Computed values

hydrogenated amorphous silicon carbide (SiC:H) with 42% H (modelled as Si40C44H60), one N2 molecule, at one cell's lowest site, centred 2.08 Å from the nearest atom of the undisturbed glass, closest contact N to H 2.01 Å
functional: PBE0-D3(BJ) on r²SCAN+rVV10 geometries
remark: not checked against measurements; the glass is a bond-switching model
gas insertion energy E<sub>ins</sub> (w.r.t. the free gas, negative for binding): 0.31 eV

TiAl3 (I4/mmm), N trapped at a vacancy of Ti, N next to 4 Al and 1 Ti
functional: RPBE on rescaled r²SCAN geometries
remark: not checked against measurements
E<sub>b</sub> of interstitial N to the vacancy (no ZPE, E<sub>b</sub> > 0 for attraction): 0.11 eV
E<sub>b</sub>(N–vacancy) for interstitial N (positive = bound, incl. r²SCAN ZPE): 0.12 eV

gaseous VCl3(OtBu)
functional: PBE0-D3(BJ)
electric dipole moment: 4.30 D
HOMO eigenvalue: -7.38 eV
theoretical E<sub>gap</sub> (HOMO-LUMO): 3.60 eV
zero-point vibrational energy: 341.6 kJ/mol
standard entropy S° at 298 K: 487 J/(mol K)
strongest infrared absorption peak, harmonic wavenumber: 1007 cm⁻¹

vapor-phase elimination of atomic F from CF<sub>3</sub>CHF to give CF<sub>3</sub>CH, parent molecule: 1,2,2,2-tetrafluoroethyl radical
functional: PBE0-D3(BJ)//ωB97X-D3(BJ)
remark: not checked against measurements
BDE at 0 K: 5.14 eV

a-SiO<sub>2</sub> with OH coverage of 4.1 nm⁻², surface O atom (bonded to Si, and to Ta of the adsorbate; level with the adsorbate-free surface's top heavy atom; one of 2 alike) beside the adsorbed product of the step O-H* + O-TaCl4* → (O)2TaCl3* + HCl (earlier: TaCl5 binds at O-H and loses Cl as HCl), adsorbate coverage of 0.69 per nm²
functional: PBEsol ΔSCF on r²SCAN+rVV10 geometries
remark: its lab check passed, but had no case like this; one small patch, and a learned potential made the glass; the surface is metastable, as it has a lower form; the product may have lower forms
BE(O 1s) relative to E<sub>vac</sub> of the surface prior to adsorption (single-line experimental calibration): 537.65 eV
ΔBE(O 1s) vs. the substrate peak: -0.51 eV

gaseous HfCl3(OH)⁺, doublet, cation of: trichloro(hydroxo)hafnium
functional: ωB97X-D3(BJ)
Hirshfeld charge on Hf: 0.94 e
Hirshfeld q<sub>min</sub>(Cl): -0.08 e
highest q<sub>Hirshfeld</sub> among the Cl atoms: 0.11 e
Hirshfeld partial charge of the OH fragment: -0.07 e
Hirshfeld spin on Hf: 0.00
minimum Cl atomic spin population (Hirshfeld): 0.00

amorphous indium gallium oxide with an atomic In:Ga ratio of 1:1, O atom (bonded to 2 In and 2 Ga; to 2 In and 1 Ga without the defect; 2.58 Å from the defect) at interstitial H (charge -1; as H on metal; nearest metals In at 1.9 Å, In at 2.0 Å, Ga at 2.6 Å, In at 2.9 Å and Ga at 3.4 Å)
functional: HSE06 on r²SCAN geometries
remark: such values missed their lab check; a learned potential made the glass; usually not the lowest form at this charge; includes a lasting rearrangement of the glass
¹⁷O C_Q: -2.90 MHz

gas-phase dissociation Hthd⁻ → (CH3)3CC(O)CHC(OH)C(CH2)(CH3)2⁻ (rearranged) + H, parent molecule: 2,2,6,6-tetramethyl-3,5-heptanedione (enol)
functional: ωB97M-V//ωB97X-D3(BJ)
remark: not checked against measurements; more diffuse functions might bind the anion more; the ion is at best metastable; a dipole-bound anion wouldn't show in this basis
ΔE<sub>diss</sub>(0 K): 1.52 eV

amorphous In-Zn oxide (In:Zn = 5:1), In atom (bonded to 6 O; 2.56 Å from the defect) at interstitial H (charge -1; as a hydroxyl; nearest metals In at 2.4 Å, In at 2.6 Å, In at 2.6 Å, In at 2.9 Å and In at 3.0 Å)
functional: r2SCAN
remark: not checked against measurements; a learned potential made the glass; it may ionize in a larger cell; metals trap two of the electrons, and in HSE06 such forms are almost never as stable as charge +1; includes a lasting rearrangement of the glass; without the cell's charged background, about 0.2 eV higher per unit of positive charge; with the core hole its sign may differ
initial-state In 1s core-level shift (CLS) from the mean In binding energy in the defect-free film: 0.19 eV
initial-state ΔBE(In 1s) vs. the same atom without the defect: 0.15 eV

4H-SiC (P63mc), B on Si's site next to interstitial O, 4H polytype, charge 0, spin 1/2, on the hexagonal site of Si, about C1 symmetry, nucleus: C with 4 Si at 1.87 to 1.89 Å, 2.83 Å from the atom with the most spin, mean of 2 alike
functional: HSE06
smallest-magnitude principal value of the ¹³C hyperfine tensor: 21.3 MHz
A(¹³C) principal value (second largest in magnitude): 21.5 MHz
A(¹³C) principal value (largest in magnitude): 34.8 MHz
part of the ¹³C hyperfine constant a<sub>iso</sub> due to core-electron spin polarization: -4.20 MHz

clean Cu(111) vs. amorphous SiO<sub>2</sub> with 4.1 OH/nm², initial uptake of HfCl4 after the inhibitor butylphosphonic acid (100 Pa; a full layer wherever it stays), precursor partial pressure 10 Pa
functional: transition-state theory on rev-vdW-DF2//r²SCAN+rVV10 (no better than guessing on published processes)
remark: this method missed its lab check on sticking probabilities; first steps on ideal surfaces, not a film's selectivity; one patch of a glass that a learned potential made; the limits are for a further step that takes 1 s or no time; the slab has a lower form; this approach missed its lab check on selectivity; uptake on Cu(111) is rough; uptake on SiO2 may be too high
lower estimate of log10 of the relative uptake rate, Cu(111) vs. SiO<sub>2</sub>, at T = 150 °C: -19.6
lower estimate of log10 of the relative uptake rate, Cu(111) vs. SiO<sub>2</sub>, at T = 250 °C: -19.1
lower estimate of log10 of the relative uptake rate, Cu(111) vs. SiO<sub>2</sub>, at T = 350 °C: -18.7
upper limit of the common logarithm of the uptake rate on Cu(111) divided by that on SiO<sub>2</sub>, 150 °C: -13.1
upper limit of the common logarithm of the uptake rate on Cu(111) divided by that on SiO<sub>2</sub>, 250 °C: -11.3
upper limit of the common logarithm of the uptake rate on Cu(111) divided by that on SiO<sub>2</sub>, 350 °C: -10.1

gaseous Nb(NtBu)Cl2⁻, triplet, anion of: (tert-butylimido)dichloroniobium
functional: PBE0-D3(BJ)//ωB97X-D3(BJ)
remark: the singlet is spin-contaminated, so the true gap may differ much; a ground state's spin is unsure
ΔE<sub>elec</sub>(singlet − triplet): 0.17 eV